4H-SnS2 [P63mc], Ag substituting for Sn, 1 in 8 by r2SCAN (remark: doubtful: it includes the strain energy of another functional's geometry) => energy of substitution 2.89 eV
ScRhCu2 [P4/mmm, #123], iron replacing rhodium (Fe_Rh), sublattice concentration 1/8 by r2SCAN+rVV10 (remark: doubtful) => energy of substitution 2.58 eV